Within HSE06, with r2SCAN's spin-orbit correction, CdZnGe2P4 (I-4) (light: 520, lifetime: 1, gap: HSE06, bands: semilocal) is found to have a calculated absorber band gap in the cell of 1.86 eV.

Within HSE06, with r2SCAN's spin-orbit correction, LiCdZnInTe4 (I-4) (light: lamp, lifetime: 1, gap: HSE06, bands: semilocal) is found to have a calculated absorber band gap in the cell of 1.79 eV.

Within HSE06, with r2SCAN's spin-orbit correction, tetragonal In<sub>3</sub>GaAl<sub>4</sub>As<sub>8</sub> (P-42m) (light: sun, lifetime: 1, gap: HSE06, bands: semilocal) is found to have a calculated absorber band gap in the cell of 1.48 eV.

Within HSE06, with r2SCAN's spin-orbit correction, tetragonal MgZn<sub>3</sub>Se<sub>4</sub> (I-42m) is found to have a calculated absorber band gap in the cell of 2.50 eV.

Within HSE06, with r2SCAN's spin-orbit correction, MgCd2Ge3P6 (I-42d) (light: 520, lifetime: 1, gap: HSE06, bands: semilocal) is found to have a calculated absorber band gap in the cell of 2.01 eV.

tetragonal Hg<sub>2</sub>Cd<sub>3</sub>SeS<sub>4</sub> (I-4m2) was studied in HSE06, with r2SCAN's spin-orbit correction, where its calculated absorber band gap in the cell equals 1.01 eV.

Experimentally, PbO (Pbcm) has a band gap of 2.8 eV (massicot). Within G0W0 from r2SCAN, with r2SCAN's spin-orbit correction, beta-PbO (light: 450, lifetime: 1, gap: G0W0, bands: semilocal) is found to have a calculated absorber band gap in the cell of 3.08 eV.

tetragonal MgZnTe<sub>2</sub> (P-4m2) (light: 520, lifetime: 1, gap: HSE06, bands: semilocal) was studied in HSE06, with r2SCAN's spin-orbit correction, where its calculated absorber band gap in the cell equals 2.21 eV.

tetragonal CdAl<sub>2</sub>GeAs<sub>4</sub> (I-42m) (light: sun, lifetime: 1, gap: HSE06, bands: semilocal) was studied in HSE06, with r2SCAN's spin-orbit correction, where its calculated absorber band gap in the cell equals 1.67 eV.

orthorhombic Zn<sub>2</sub>SeS (Pna2<sub>1</sub>) (light: 405, lifetime: 1, gap: HSE06, bands: semilocal) was studied in HSE06, with r2SCAN's spin-orbit correction, where its calculated absorber band gap in the cell equals 2.76 eV.

Within HSE06, with r2SCAN's spin-orbit correction, Cu3In2Ga3P2S6 (P-4m2) is found to have a calculated absorber band gap in the cell of 1.47 eV.

tetragonal LiAgAl<sub>2</sub>Te<sub>4</sub> (I-4) (light: 450, lifetime: 1, gap: HSE06, bands: semilocal) was studied in HSE06, with r2SCAN's spin-orbit correction, where its calculated absorber band gap in the cell equals 2.59 eV.

Ga27As25N2 (P1) was studied in HSE06, with r2SCAN's spin-orbit correction, where its calculated absorber band gap in the cell equals 0.78 eV.

orthorhombic Cu<sub>3</sub>PS<sub>4</sub> (Pmn2<sub>1</sub>) (light: 520, lifetime: 1, gap: HSE06, bands: semilocal) was studied in HSE06, without spin-orbit coupling, where its calculated absorber band gap in the cell equals 2.25 eV.

Within HSE06, with r2SCAN's spin-orbit correction, monoclinic HgZn<sub>3</sub>Se<sub>3</sub>S (Cm) (light: lamp, lifetime: 1, gap: HSE06, bands: semilocal) is found to have a calculated absorber band gap in the cell of 1.72 eV.

defect chalcopyrite ZnAl<sub>2</sub>Te<sub>4</sub> (light: 450, lifetime: 1, gap: HSE06, bands: semilocal) was studied in HSE06, with r2SCAN's spin-orbit correction, where its calculated absorber band gap in the cell equals 2.18 eV.